We ran r2SCAN+rVV10 on NH adsorbed on bare W(110) (coverage 0.88 per nm², intact) and found that its closest bonding distance of adsorbate N to surface W is 2.09 angstrom and its largest N-H bond length change upon adsorption is -0.023 angstrom.